We ran r2SCAN meta-GGA on Ti4Co3Ni9 (P63/mmc) and found that its ΔE<sub>f</sub> is -0.37 eV per atom.

When La3Pt4Zn4 (Immm) is calculated with DFT (PBE), the ΔE<sub>f</sub> is -0.88 eV per atom.